First-principles data

r2SCAN predicts that the point defect Li_Na (site 3 of 3) in Br1 Cl4 Na5 (C2/m) (site fraction 1/15) has a substitutional energy of 0.2 eV.

HSE06@PBE predicts that a sheet of Br7 I1 Mg4 has an ionisation energy of 7.4 eV.

HSE06 gives Ba2RuSnO6 (Fm-3m) a maximum spin magnetic moment on a single atom of 1.212 Bohr magnetons.

PBE gives Tl2CO (P3m1) an enthalpy of formation of 0.5 eV/atom.

PBE predicts that the (100) surface of Ga4AlP5 (Imm2) (7.8 Å film) has a calculated band gap Eg of 1.3 eV.

PBE predicts that the neutral point defect V_O (next to 3 Mg and 1 Zn) in Mg1 O2 Zn1 (Cm) (32-atom supercell at -2% equibiaxial strain parallel to (10-10), pure elements as reservoirs) has an energy of formation of 5.2 eV.

PBEsol gives Al2 P1 Sb1 (P-4m2) a calculated maximum gap around the Fermi energy of 0.561 eV and a calculated occupied-unoccupied gap of 0.561 eV.

PBEsol predicts that a (110)-oriented surface of B2 RuAl (t_film = 12.6 Å) has a work function φ of 4.8 eV.